Computed values

crystal  space group  system  theory  result
NbO3Sr  R-3c  -  rSCAN  D(E) averaged from about 0.2 eV below to about 0.2 eV above EF 0.264 states/eV per atom
CuPdZn2  Fm-3m  lattice fixed to that of PdCuAl2  HSE06 hybrid DFT  D(E) averaged from about 0.2 eV below to about 0.2 eV above EF 0.258 states/eV per atom; average Fermi velocity 13.46 10⁵ m/s
Al5PtRh4  P4/mmm  -  HSEsol  D(E) averaged from about 0.2 eV below to about 0.2 eV above EF 0.204 states/eV per atom
CuTe2Tl  I-42d  -  rMS-RPBEl  D(E) averaged from about 0.2 eV below to about 0.2 eV above EF 0.110 states/eV per atom